Within HSE06 with spin-orbit coupling where it matters, at 300 K, Sr2GeO4 (I4/mmm) (carriers: electrons) is found to have a density-of-states mass of the electrons in HSE06 of 0.40 mₑ.
tetragonal Ga₄SnSb₂Te (I-42m) (carriers: electrons) was studied in HSE06 with spin-orbit coupling where it matters, at 300 K, where its density-of-states mass of the electrons in HSE06 equals 0.04 mₑ.
Within HSE06 with spin-orbit coupling where it matters, at 300 K, monoclinic BeSi₄O₉ (C2) is found to have a density-of-states mass of the electrons in HSE06 of 0.51 mₑ.
Within HSE06 with spin-orbit coupling where it matters, at 300 K, monoclinic CdZnBe₂O₄ (Pc) (carriers: electrons) is found to have a density-of-states mass of the electrons in HSE06 of 0.37 mₑ.
orthorhombic PoO(TeO₃) (Pca2₁) (carriers: electrons) was studied in HSE06 with spin-orbit coupling where it matters, at 300 K, where its density-of-states mass of the electrons in HSE06 equals 0.60 mₑ.
monoclinic Tl₂GeO₃ (C2/c) (carriers: electrons) was studied in HSE06 with spin-orbit coupling where it matters, at 300 K, where its density-of-states mass of the electrons in HSE06 equals 0.65 mₑ.
trigonal Ga₄Al₂O₉ (P-3c1) was studied in HSE06 with spin-orbit coupling where it matters, at 300 K, where its density-of-states mass of the electrons in HSE06 equals 0.31 mₑ.
2H-YCuO₂ was studied in HSE06 with spin-orbit coupling where it matters, at 300 K, where its density-of-states mass of the electrons in HSE06 equals 1.78 mₑ.
Within HSE06 with spin-orbit coupling where it matters, at 300 K, tetragonal BeGeN₂ (I-42d) is found to have a density-of-states mass of the electrons in HSE06 of 0.63 mₑ.
hexagonal ordered Mg₀.₇Zn₀.₃O (P-6m2) was studied in HSE06 with spin-orbit coupling where it matters, at 300 K, where its density-of-states mass of the electrons in HSE06 equals 0.35 mₑ.
orthorhombic ZnBeSi₂N₄ (Pmn2₁) was studied in HSE06, where its density-of-states mass of the electrons in HSE06 equals 0.44 mₑ, its complexity factor of the electrons in HSE06 equals 1, its electron mass in HSE06, in the lightest direction equals 0.44 mₑ, its electron mass in HSE06, in the heaviest direction equals 0.48 mₑ, its least vertical distance from the electrons' band to the next, near its edge, in HSE06 equals 0.82 eV and its assured complexity factor of the electrons in HSE06 equals 1.
β-yttrium disilicate (C2/m) was studied in HSE06 with spin-orbit coupling where it matters, at 300 K, where its density-of-states mass of the electrons in HSE06 equals 0.54 mₑ.
Within HSE06 with spin-orbit coupling where it matters, at 300 K, tetragonal Ag₈PbMg₁₆CdGa₆S₃₂ (P-42m) (carriers: electrons) is found to have a density-of-states mass of the electrons in HSE06 of 1.31 mₑ.
Within HSE06 with spin-orbit coupling where it matters, at 300 K, monoclinic BaMg₃Al₂Ge₂O₁₀Cl₂ (C2) (carriers: electrons) is found to have a density-of-states mass of the electrons in HSE06 of 0.39 mₑ.
Within HSE06 with spin-orbit coupling where it matters, at 300 K, orthorhombic strontium sulfate (Cmcm) is found to have a density-of-states mass of the electrons in HSE06 of 0.51 mₑ.
Within HSE06 with spin-orbit coupling where it matters, at 300 K, tetragonal Sr₂[B(OH)₄](PO₄) (I-4) is found to have a density-of-states mass of the electrons in HSE06 of 0.49 mₑ.
CrVO4-type indium phosphate was studied in HSE06 with spin-orbit coupling where it matters, at 300 K, where its density-of-states mass of the electrons in HSE06 equals 0.39 mₑ.
trigonal Zn₄Ta₂O₉ (P-3c1) (carriers: electrons) was studied in HSE06 with spin-orbit coupling where it matters, at 300 K, where its density-of-states mass of the electrons in HSE06 equals 0.53 mₑ.
Within HSE06 with spin-orbit coupling where it matters, at 300 K, monoclinic ZnScAlO₄ (P2/m) is found to have a density-of-states mass of the electrons in HSE06 of 0.43 mₑ.
Within HSE06 with spin-orbit coupling where it matters, at 300 K, monoclinic Ca₇MgCd₂O₁₀ (Cm) (carriers: electrons) is found to have a density-of-states mass of the electrons in HSE06 of 0.40 mₑ.
monoclinic Al₄Ge₃O₁₂ (C2/c) was studied in HSE06 with spin-orbit coupling where it matters, at 300 K, where its density-of-states mass of the electrons in HSE06 equals 0.41 mₑ.
SrSi4O9 (P321) was studied in HSE06 with spin-orbit coupling where it matters, at 300 K, where its density-of-states mass of the electrons in HSE06 equals 0.52 mₑ.
Within HSE06 with spin-orbit coupling where it matters, at 300 K, monoclinic Ba₂Ge₃SiO₁₀ (C2/m) is found to have a density-of-states mass of the electrons in HSE06 of 0.37 mₑ.
Within HSE06 with spin-orbit coupling where it matters, at 300 K, monoclinic Zn₂GaPN₄ (Pc) is found to have a density-of-states mass of the electrons in HSE06 of 0.31 mₑ.